{"compound": "Co4 Ge1 Mg1", "space_group": "P-6m2", "system": "15 GPa", "method": "GGA-PBE", "lattice constant a [Å]": 4.022, "lattice constant c [Å]": 4.777, "density [g/cm³]": 8.255, "mean distance to the nearest neighbour [Å]": 2.338, "shortest distance from Ge to its first shell of neighbours [Å]": 2.322, "longest distance from Ge to its first shell of neighbours [Å]": 2.607}
{"compound": "Mo1 Pb1 S2 Se2", "space_group": "Cm", "method": "GGA-PBE", "density of states within about 0.2 eV of the Fermi level [states/eV per atom]": 0.425}